First-principles data

We ran r2SCAN on BiInS₂ (010) in P2₁/m (11.1 Å thick) and found that its surface energy per unit area is 0.29 J m-2.
We ran vdW-DF3-opt2 on the (010) surface of NaAuSe2 in P21/c (16.7 Å film) (remark: doubtful: it includes the strain energy of another functional's geometry) and found that its surface energy per unit area is 0.78 J m-2.
When AuLaO (101) in P4/nmm (7.0 Å thick) is calculated with r²SCAN+D3(BJ)-ATM, the surface energy per unit area is 0.82 J m-2.
We ran PBEsol on BaCu₂Se₂ (112̄0) in P3̄m1 (6.3 Å thick) and found that its surface energy per unit area is 0.32 J m-2.
When Ca₃GaZn₂ (110) in P4/mmm (5.1 Å thick) is calculated with LDA (remark: doubtful: it includes the strain energy of another functional's geometry), the surface energy per unit area is 0.92 J m-2.
When beta-sodium azide (101̄0) (6.3 Å thick) is calculated with PBEsol, the surface energy per unit area is 0.34 J m-2.
We ran mBEEF on orthorhombic CaNbO₃ (001) (10.9 Å thick) (remark: doubtful: it includes the strain energy of another functional's geometry) and found that its surface energy per unit area is 1.17 J m-2.
We ran PBEsol on the (11-20) surface of TiAuAl in P-6m2 (6.5 Å film) and found that its surface energy per unit area is 1.83 J m-2.
When the (110) surface of Mg4TiPt5 in P4/mmm (6.2 Å film) is calculated with HSE06 (remark: doubtful: it includes the strain energy of another functional's geometry), the surface energy per unit area is 1.50 J m-2.
We ran r2SCAN on CaNi₂P₄ (010) in Fddd (11.5 Å thick) and found that its surface energy per unit area is 1.08 J m-2.
When the (001) surface of MgZrSb in I4/mmm (7.4 Å film) is calculated with r2SCAN, the surface energy per unit area is 0.58 J m-2.
When the (10-10) surface of Sr2Mg6Zn3 in P-62m (7.4 Å film) is calculated with WC (remark: doubtful: it includes the strain energy of another functional's geometry), the surface energy per unit area is 0.90 J m-2.
We ran HSE06 on the (010) surface of Nb2CoSi2 in C2/m (3.7 Å film) (remark: doubtful: it includes the strain energy of another functional's geometry) and found that its surface energy per unit area is 2.80 J m-2.
We ran r2SCAN on AgCo₂Cu (100) in I4/mmm (3.6 Å thick) and found that its surface energy per unit area is 1.56 J m-2.
When CaCuLaNi (010) in Amm2 (3.9 Å thick) is calculated with vdW-DF-cx (remark: doubtful: it includes the strain energy of another functional's geometry), the surface energy per unit area is 1.26 J m-2.
When Al₅LaNi₂ (010) in Immm (17.5 Å thick) is calculated with HSE06 (remark: doubtful: it includes the strain energy of another functional's geometry), the surface energy per unit area is 1.70 J m-2.
When epsilon-iron monosilicide (001) (6.6 Å thick) is calculated with r2SCAN, the surface energy per unit area is 2.02 J m-2.
When Fe₂MnNi₃ (110) in C2/m (9.3 Å thick) is calculated with MACE-MPA-0 (machine-learned potential), the surface energy per unit area is 2.59 J m-2.
We ran PBEsol on CSScY (112̄0) in P6₃mc (7.1 Å thick) and found that its surface energy per unit area is 1.55 J m-2.
We ran r2SCAN on BiTeU (001) in P4/nmm (8.9 Å thick) (remark: doubtful: it includes the strain energy of another functional's geometry) and found that its surface energy per unit area is 0.35 J m-2.
We ran PBEsol on BrCs₂I₃Sn (100) in Immm (11.5 Å thick) (remark: doubtful: the k-mesh, or the interpolation on it, may be too coarse) and found that its surface energy per unit area is 0.06 J m-2.
We ran PET-MAD-S 1.6 (machine-learned potential) on Cu₂FrRbTe₂ (010) in Cm (4.3 Å thick) and found that its surface energy per unit area is 0.42 J m-2.
When the (110) surface of Ag3PTe4 in Pmn21 (11.3 Å film) is calculated with BLYP (remark: doubtful: it includes the strain energy of another functional's geometry), the surface energy per unit area is 0.01 J m-2.
We ran PBEsol on BaCoO₅Ta (010) in C2/c (9.5 Å thick) and found that its surface energy per unit area is 1.36 J m-2.
We ran PBEsol on Cu₆Pt (101̄1) in R3̄m (6.9 Å thick) and found that its surface energy per unit area is 1.83 J m-2.
We ran MACE-MPA-0 (machine-learned potential) on the (10-10) surface of Cu3Ge in P63/mmc (13.6 Å film) and found that its surface energy per unit area is 0.86 J m-2.
When eta-AuSn₄ (010) in Ccce (17.6 Å thick) is calculated with r²SCAN+rVV10+SOC (remark: doubtful: it includes the strain energy of another functional's geometry), the surface energy per unit area is 0.59 J m-2.
When MgO₂Zn (100) in Pmma (10.6 Å thick) is calculated with rigid-ion Morse (force field), the surface energy per unit area is 1.06 J m-2.
We ran r²SCAN+D3(BJ)-ATM+SOC on CaF₆GaLi (112̄0) in P312 (7.6 Å thick) and found that its surface energy per unit area is 0.87 J m-2.
When HfN₅NbZr₃ (010) in Imm2 (4.5 Å thick) is calculated with r2SCAN, the surface energy per unit area is 1.52 J m-2.
We ran r2SCAN on BaCuGa₂ (001) in Cmcm (14.2 Å thick) and found that its surface energy per unit area is 0.85 J m-2.
We ran PET-OMat-S (machine-learned potential) on CdHg₄SSe₄ (100) in I4̄m2 (8.6 Å thick) and found that its surface energy per unit area is 0.14 J m-2.